DFT (r2SCAN) gives O-deficient site (V_O) with added Cl close to the a-Al$_2$O$_3$/a-InGaZnO$_4$ interface (1.5 Å deep in a-InGaZnO$_4$, measured from interface 1) (remark: one site in one model; shallow levels aren't counted) a lowest-formation-energy charge state across the whole amorphous InGaZnO$_4$ band gap of 1 e.
r2SCAN+rVV10 predicts that CF$_2$ on an unpassivated rutile TiO$_2$(110) surface (coverage 0.87 × 10¹⁴ cm⁻², molecular state) has an energy cost of deforming the surface to its adsorbed geometry of 1.97 eV, a deformation energy of the adsorbate of 0.15 eV, an adsorbate-surface interaction energy relative to the deformed fragments of -3.78 eV, an E$_c$^nl contribution to E$_{ads}$ of -0.24 eV, a zero-point energy change upon adsorption (ΔZPE) of 0.11 eV and a highest-frequency harmonic mode of the adsorbate of 1054 cm⁻¹.
r2SCAN+rVV10 predicts that the etch step (*Si)GeBr3 + HF(g) → *SiH + GeBr3F(g) (HF breaking the last Ge-Si back bond) on Si(111) capped by a monolayer of H, one on each topmost Si (in-plane supercell area: 1.15 nm2) has a Ge-F separation at the saddle point (bond formed in the reaction) of 1.98 Å, a Si-H separation at the saddle point (bond formed in the reaction) of 1.71 Å, an interatomic F-H distance in the activated complex (bond cleaved by the reaction) of 1.34 Å, an interatomic Ge-Si distance in the activated complex (bond cleaved by the reaction) of 2.87 Å and a lower bound on ν‡, the imaginary frequency at the saddle point of 969 cm⁻¹.
r2SCAN on r2SCAN+rVV10 geometries predicts that a vacancy of O at the 180° domain wall on (11-20) in R3c LiNbO3 (Y-type wall, q = +2, defect at (0.625, 0.875, 0.25) in the rhombohedral cell of the paraelectric parent, 82 Å² of wall per defect) (remark: not checked against measurements) has a total barrier to moving the same area of domain wall with no defect present of 0.214 eV.
r2SCAN+rVV10 gives the reaction [CH3O3S]* + HfCl4 → Cl* + [CH3O3S]HfCl3 at a full inhibitor layer of methanesulfonic acid (bound by MeSO3H + NH2* → CH3SO3* + NH3; 3.4 per nm²), less one molecule per cell, on amorphous Si3N4 with 4.3 NH2 and 4.3 NH per nm² (1.16 nm² cell) (remark: one patch of a glass that a learned potential made; the slab has a lower form) an interatomic distance between the reacting hafnium and oxygen atoms at the transition state of 2.80 Å, an interatomic distance between the reacting chlorine and silicon atoms at the transition state of 2.15 Å, an interatomic distance between the reacting hafnium and chlorine atoms at the transition state of 2.64 Å and an interatomic distance between the reacting oxygen and silicon atoms at the transition state of 3.14 Å.
HSE06 on r2SCAN geometries predicts that an O atom (neighbours Ga at 1.91 Å (which has 3 O), Zn at 1.99 Å (4 O), Zn at 2.06 Å (5 O), Zn at 2.12 Å (5 O); 2.01 Å from the defect) at an O vacancy (charge +1; the missing O was bonded to 2 In and 1 Ga; nearest metals Ga at 1.3 Å, In at 2.3 Å, In at 3.0 Å, Zn at 3.1 Å and Zn at 3.6 Å) in amorphous InGaZnO$_4$ generated with a cooling rate of 270 K/ps (remark: a learned potential made the glass; it may ionize in a larger cell; this form is never the stable one in HSE06) has a site-projected s spin magnetisation (PAW sphere) of 0.009 electrons and an α minus β p-electron population in the atom's PAW sphere of 0.061 electrons.
ωB97M-V/C-PCM//B3LYP-D4 predicts that Si–Si bond breaking by F⁻ attack on SiH$_2$(OH)-SiH$_2$SiH$_3$ in water (cluster model for Si) (3 additional explicit water molecules, 1 M etchant, associative mechanism) (remark: this method missed its lab check; the change with temperature is unreliable) has a log10(k$_{Eyring}$/s⁻¹) per bond at 80 °C with 1 mol/L etchant of 5.1.
r2SCAN+rVV10 predicts that the reaction [C4H9S]* + CoCp(CO)2 → [C4H9S]Co(C5H5)(CO)* + CO (CoCp(CO)2 = dicarbonyl(cyclopentadienyl)cobalt) at a full inhibitor layer of butanethiol (bound by BuSH → C4H9S* + ½ H2; 5.7 per nm²), less one molecule per cell, on Ru (0001), bare (1.57 nm² periodic slab model) (remark: not checked against measurements; from a constrained structure, not a true saddle; the top may be a constrained point on the way into the layer) has a transition-state energy relative to the separated reactants of 0.40 eV.
B2GP-PLYP-D3(BJ)//ωB97X-D3(BJ) gives gaseous TiFCl (name: chlorofluorotitanium) (remark: not checked against measurements; a ground state's spin is unsure; spin-contaminated) an adiabatic electron affinity E$_{ea}$ of 1.08 eV and a first VDE of the corresponding monoanion of 1.12 eV.
PBEsol + a Boltzmann size-effect model gives Li2AuIn (F-43m) (averaged over orientations, single crystal with fully diffuse surfaces) (remark: not checked against measurements; its bulk resistivity comes from a calculation that missed its lab check) a line resistivity at 295 K (5 nm CD, aspect ratio 1) of 27.3 μΩ cm, a line resistivity at 295 K (10 nm CD, aspect ratio 1) of 17.9 μΩ cm, a line resistivity at 295 K (20 nm CD, aspect ratio 1) of 13.1 μΩ cm and a line resistivity at 295 K (50 nm CD, aspect ratio 1) of 10.3 μΩ cm.
PBEsol on HSE06 geometries predicts that a vacancy of Hf next to interstitial H in HfSiO4 (I41/amd) (charge 0, spin 1/2, about C1 symmetry, nucleus: Hf with 8 O at 1.99 to 2.40 Å, 2.4 Å from the atom with the most spin) (remark: this charge is never the stable one; the isotropic part lacks core polarization) has a ¹⁷⁷Hf isotropic hyperfine parameter a$_{iso}$ of -9.39 MHz and an axial part (A∥ − A$_{iso}$)/2 of the ¹⁷⁷Hf hyperfine tensor of -0.40 MHz.
DLPNO-CCSD(T)/CBS//B3LYP-D4 plus ωB97M-V/SMD solvation predicts that B–O cleavage of [B(OH)F$_2$-OSiH$_3$]⁻(aq) by OH⁻(aq) (borosilicate glass cluster model) (3 additional explicit water molecules, 1 M etchant, dissociative pathway) (remark: this method missed its lab check; continuum solvation is poor at so high a charge) has a largest free energy barrier at 25 °C measured from the reactants or any preceding minimum of 95.0 kJ mol⁻¹ and a log10(k$_{Eyring}$/s⁻¹) per bond at 25 °C with 1 mol/L etchant of -3.8.
hybrid DFT (HSE06) predicts that a vacancy of In in bixbyite In2O3 (Ia-3) (charge +1, spin 1, on the In site with 6 O at a mean 2.19 Å, about C1 symmetry, nucleus: In with 5 O at 2.10 to 2.19 Å, 4.58 Å from the atom with the most spin, mean of 2 alike) (remark: a lower, rearranged state exists; the state is in doubt; the isotropic part lacks core polarization) has an indium-115 isotropic HFC constant of -14.6 MHz and a ¹¹⁵In dipolar hyperfine coupling T (A∥ = A$_{iso}$ + 2T) of 0.35 MHz.
hybrid DFT (HSE06) predicts that TlCu$_4$Se$_3$ (P4/mmm, No. 123) (crystal structure from r2SCAN) has an a-axis ρ₀λ figure of merit in the constant-mean-free-path approximation of 24.6 ×10⁻¹⁶ Ω m², a ρλ along the c axis at constant λ of 128 ×10⁻¹⁶ Ω m² and a resistivity-mean free path product ρλ in the constant-λ approximation (from the orientationally averaged conductivity) of 33.7 ×10⁻¹⁶ Ω m².
DFT (r2SCAN) predicts that a freestanding 2.92 nm thick membrane with (110) surface orientation, made of W (Im$\bar{3}$m, No. 229) (13 monolayers) (remark: this method missed its lab check on elements' work functions) has a work function Φ of 4.86 eV.
LAK + Boltzmann transport with a constant mean free path predicts that YHg (Pm$\bar{3}$m, No. 221) (crystal structure from r2SCAN) (remark: the same calculation in r2SCAN missed its lab check; the mean Hall coefficient's sign depends on the scattering that is assumed) has a low-field ordinary Hall constant at 295 K (positive if hole-like) of 1.05 ×10⁻¹⁰ m³/C.
DFT (PBEsol) predicts that a Sc dopant on a Ga site (Sc$_{Ga}$) in monoclinic Ga$_2$O$_3$ (Ga_oct site, q = 0) has an on-site IFC of Sc (softest axis) of 13.5 eV/Å², a middle eigenvalue of the on-site force-constant matrix of Sc of 18.4 eV/Å² and a maximum principal value of the onsite force-constant tensor Φ$_{ii}$ of the scandium atom of 20.0 eV/Å².
PBEsol on HSE06 geometries predicts that the model's 4 Si atoms bonded to four Si in the Si0.75Ge0.25 in a stack of SiO$_2$/relaxed Si$_{0.75}$Ge$_{0.25}$(001) (remark: atoms' shifts narrowly missed their lab check; one small model of the interface; the alloy is an ordered stand-in; the frozen core made Si's shifts 12% too large in test molecules) has a mean initial-state Si 2p BE shift vs. the mean line inside the Si$_{0.75}$Ge$_{0.25}$ of -0.42 eV, a lowest initial-state shift ΔE$_B$ of the Si 2p level relative to its mean in the interior of the Si$_{0.75}$Ge$_{0.25}$ of -0.68 eV and a highest initial-state Si 2p binding-energy shift ΔE$_B$, measured from the mean peak position inside the Si$_{0.75}$Ge$_{0.25}$ of -0.13 eV.
rev-vdW-DF2 gives CH$_3$N adsorbed on the Si-terminated (10$\bar{1}$1) surface of hexagonal MoSi$_2$ (remark: this method missed its lab check) a formation energy relative to CH$_4$(g), NH$_3$(g) and H$_2$(g) of 0.16 eV.
r2SCAN+rVV10 gives HfO$_2$:Fe (Pca2₁, 12.5% cation-site substitution, 3.12% of O sites vacant for charge balance) (no applied stress, one SQS realization with cell contents Hf$_{28}$Fe$_4$O$_{62}$) an effective coordination of Fe atoms of 5.2, an average bond length of Fe of 2.005 Å, an effective coordination of Hf atoms of 6.5, an average bond length of Hf of 2.119 Å, an effective coordination of O atoms of 3.3 and an average bond length of O of 2.106 Å.
PBE0-D3(BJ)//ωB97X-D3(BJ) predicts that cleavage of the AlCl(OCH2CF3)–Cl bond in gas-phase AlCl2(OCH2CF3) (remark: not checked against measurements) has a D_0 of 4.96 eV.
one-shot HSE06 on r2SCAN+rVV10 orbitals and geometries predicts that a (11$\bar{2}$0)-cut slab of B4 (wurtzite, P63mc) GaN with 8 cationic layers and vacuum on both sides (bare surfaces) (remark: not checked against measurements; the k-mesh can miss a band edge) has an ionization energy averaged over both surfaces of 6.66 eV, an electron affinity χ (two-surface average) of 3.63 eV and a calculated band-gap energy (counting any surface states) of 3.0 eV.
RPBE//rev-vdW-DF2 predicts that adsorbed Si$_2$Cl$_6$ on the Si-terminated (011) facet of PtSi (axes chosen so that b < a < c) (remark: the same calculation in rev-vdW-DF2 missed its lab check) has a ΔE$_{ads}$ (negative for stable adsorption) of 0.34 eV and a formation energy relative to HCl(g), SiH$_4$(g) and H$_2$(g) of -3.67 eV.
DFT (r2SCAN) predicts that F at a vacancy trap site in Ag (Fm$\bar{3}$m, No. 225) (remark: not checked against measurements; it has a very soft mode at the vacancy, so its vibrations are rough) has a base-10 logarithm of the number of vacancies per host atom needed to bind half of the fluorine atoms at 100 °C of -19.8, a base-10 logarithm of the number of vacancies per host atom needed to bind half of the fluorine atoms at 400 °C of -12.1 and a base-10 logarithm of the number of vacancies per host atom needed to bind half of the fluorine atoms at 800 °C of -8.6.
DFT (PBEsol) predicts that the [11$\bar{2}$]-axis Σ59(7$\bar{1}$3) STGB in face-centred cubic iridium (remark: the same calculation in r2SCAN missed its lab check) has a grain boundary energy per unit area of 2.097 J/m2.
LAK on r2SCAN geometries predicts that an O atom (bonded to 3 In; 2.77 Å from the defect) at an O vacancy holding one H (charge -1; as H on metal; the missing O was bonded to 3 In; nearest metals In at 2.1 Å, In at 2.2 Å, In at 2.4 Å, Ga at 2.9 Å and In at 3.5 Å) in amorphous In-Ga-Zn oxide (In:Ga:Zn = 10:1:1) (remark: such values missed their lab check; a learned potential made the glass; it may ionize in a larger cell; metals trap two of the electrons, and in HSE06 such forms are almost never as stable as charge +1; includes a lasting rearrangement of the glass) has a ¹⁷O C_Q of 4.98 MHz.
transition-state theory on rev-vdW-DF2//r2SCAN+rVV10 predicts that the reaction [C5H7O2]* + Hf(NEtMe)4 → NEtMe* + [C5H7O2]Hf(NEtMe)3* (Hf(NEtMe)4 = tetrakis(ethylmethylamido)hafnium) at a full inhibitor layer of acetylacetone (enol) (bound by Hacac → C5H7O2* + ½ H2; 2.7 per nm²), less one molecule per cell, on Cu (111), bare (lateral cell area 1.48 nm², under 10 Pa of gas) (remark: not checked against measurements; from a constrained structure, not a true saddle; with estimated vibrations) has an Arrhenius E$_a$ of the reaction from the adsorbed state at 250 °C of 0.09 eV, a log10 k$_{fwd}$ (k$_{fwd}$ in s⁻¹, adsorbed reactant) at 250 °C of 11.6 and a log₁₀ of the forward reaction rate per surface site (s⁻¹) at 250 °C, back reaction ignored of 3.3.
r2SCAN+rVV10 gives a surface Mo atom (bonded to H and 10 Mo, and to C and Hf of the adsorbate; 0.1 Å above the adsorbate-free surface's top heavy atom; one of 2 alike) beside reacted HfCp2Cl2 (split into C10H9ClHf (on Mo), H (on Mo) and Cl (on Mo)) on bare (110)-oriented molybdenum surface (adsorbed at an areal density of 0.89/nm²) (remark: other products may be lower) a r(Mo-H) of 2.04 Å, a smallest bond length d(Mo–Mo) of 2.67 Å, an upper end of the Mo–Mo bond-length range of 3.19 Å, an interatomic distance of the Mo-C bond (substrate to adsorbate) of 2.47 Å and an interatomic distance of the Mo-Hf bond (substrate to adsorbate) of 2.98 Å.
a collision-limit estimate on CCSD(T)//PBE0-D3(BJ) gives the gas-phase reaction LaCl3(thf) → LaCl3 + THF (thf: tetrahydrofuran) (remark: not checked against measurements) a log10 of the upper-bound first-order rate constant (s⁻¹) in the high-pressure limit at 200 °C of 3.6, a log10 of the upper-bound first-order rate constant (s⁻¹) in the high-pressure limit at 300 °C of 6.2 and a log10 of the upper-bound first-order rate constant (s⁻¹) in the high-pressure limit at 400 °C of 8.0.
r2SCAN+rVV10 gives wurtzite AlN with Be on 12.5% of the cation sites and Hf on 12.5% of the cation sites (stress-free, one quasi-random Al36Be6Hf6N48 cell) a piezoelectrically stiffened longitudinal sound velocity along the c axis of 8.45 km/s.
PBEsol + Kubo-Greenwood predicts that anti-site disordering in NbSi$_2$ (P6$_2$22, No. 180) (LRO parameter 0.90, ordered = 1, random = 0, no phonons, orientation-averaged) (remark: not checked against measurements) has a ρ$_0$ of 151 μΩ cm.
ωB97M-V/SMD//B3LYP-D4 gives the aqueous cleavage of the Ge-H bond of GeH(GeH3)(OH)-H (a cluster model of germanium) by HF2⁻ (3 further explicit waters, etchant at 1 mol/L, direct path with no adduct) (remark: this method missed its lab check; ωB97M-V's barriers for Ge and SiGe are far above those from measured etch rates) a largest free energy barrier at 25 °C measured from the reactants or any preceding minimum of 117.5 kJ mol⁻¹, a log10(k$_{Eyring}$/s⁻¹) per bond at 25 °C with 1 mol/L etchant of -7.8 and a log k$_2$ (Eyring, per bond, k$_2$ in M⁻¹ s⁻¹, 25 °C, infinite dilution) of -7.8.